HISS+SOC predicts that the LiZrRhSn (110) surface in F-43m, No. 216 (4.5 Å slab) has a computed band-gap energy of 0.66 eV. PBEsol+D3(BJ) gives the α-LiN$_3$ (010) surface (8.2 Å slab) a computed band-gap energy of 3.85 eV. mBEEF gives the MgZr$_2$Pt (110) surface in P4mm, No. 99 (11.7 Å slab) a computed band-gap energy of 0.00 eV. optB88-vdW predicts that a (10-10) film of HfAgZn (about 13 Å thick (on the ordered crystal's own axes), with Au for the outermost Ag) has a computed band-gap energy of 0.00 eV. HSE06+D3(BJ) predicts that an isolated sheet of NpO$_2$F$_2$ in R-3m, No. 166 (layer count 1) has a computed band-gap energy of 3.57 eV. revTPSS gives Zr$_4$Ru in R-3m, No. 166 a computed band-gap energy of 0.00 eV. PBEsol0 predicts that InGa$_4$BAs$_6$ in Pm, No. 6 has a computed band-gap energy of 1.37 eV. DFT-HSE06 gives the HfTiMo$_2$N$_4$ (010) surface in C2/m, No. 12 (7.2 Å slab) a computed band-gap energy of 0.00 eV. DFT-r2SCAN gives MgZnIn$_2$As$_2$Se$_2$ in Pm, No. 6 a computed band-gap energy of 0.82 eV. HISS predicts that Pt3In2Sb in Cmcm has a computed band-gap energy of 0.00 eV. DFT-HSE06 gives the Ni$_3$Fe (100) surface in P4/nmm, No. 129 (3.7 Å slab) a computed band-gap energy of 0.00 eV. DFT-PBEsol predicts that the Zr$_4$N$_3$ (100) surface in I4/mmm, No. 139 (9.1 Å slab) has a computed band-gap energy of 0.00 eV. HSE06+D3 predicts that an isolated sheet of InSe$_3$ in P1, No. 1 (layer count 1) has a computed band-gap energy of 1.88 eV. MS-PBEl predicts that the Hf$_4$AuS$_8$ (001) surface in F-43m, No. 216 (15.6 Å slab) has a computed band-gap energy of 0.00 eV. DFT-PBEsol gives Ba$_4$RhAu in P4/mmm, No. 123 a computed band-gap energy of 0.00 eV. DFT-HSE06 gives Ni2Co8Pt in C2/m a computed band-gap energy of 0.00 eV.